{"formula": "C1 Ga1 Mo2", "sg": "R3m", "case": "substitutional Si impurity at the C site (Si_C), substitution level 1/7", "xc": "DFT-r2SCAN", "density of electronic states g(E) within roughly 0.4 eV on either side of the Fermi level [states/eV per atom]": 0.519}
{"formula": "CrZn4", "sg": "I4/m", "case": "(110) surface, 12.6 Å film", "xc": "DFT-PBEsol", "computed electronic band gap [eV]": 0.00}
{"formula": "Ba2ZnSi2O7", "sg": "C2/c", "case": "H substituting for O (site 4 of 4), 1 in 14", "xc": "DFT-PBEsol", "energy of substitution [eV]": 5.93}
{"formula": "Ni1 Sb1 Te1(110) surface", "sg": "P213", "case": "t_film = 8.9 Å", "xc": "MS-PBEl", "vacuum work function [eV]": 4.44}
{"formula": "Ca2 In1 Ir1 N1", "sg": "P4/mmm", "xc": "DFT-r2SCAN", "a [Å]": 5.119, "cell length c [Å]": 3.798}
{"formula": "Co1 Mn3 Se4", "sg": "P-43m", "xc": "DFT-PBEsol", "remark": "not the ground state; doubtful", "density of electronic states g(E) within roughly 0.4 eV on either side of the Fermi level [states/eV per atom]": 0.884, "spin polarization near the Fermi level [%]": 6.56, "highest spin moment of any atom [μ_B]": 3.837, "MCA energy (positive for easy-axis anisotropy) [meV atom⁻¹]": 0.000, "magneto-crystalline anisotropy energy (MAE) per volume (positive values favour an easy axis) [MJ/m³]": 0.000, "element-resolved orbital moment for the most magnetic element [μ_B]": 0.016}
{"formula": "ordered In0.2Ga0.8As0.8Sb0.2(010) surface", "sg": "Imm2", "case": "t_film = 8.3 Å", "xc": "PBEsol+D3", "IP [eV]": 4.62}
{"formula": "Cr3 Ni5", "sg": "Cmmm", "case": "neutral Cr vacancy (V_Cr) (next to 4 Cr and 8 Ni), supercell size: 32 atoms, chemical potential limit: Ni-rich", "xc": "DFT-PBEsol", "remark": "doubtful", "E_f [eV]": 2.01}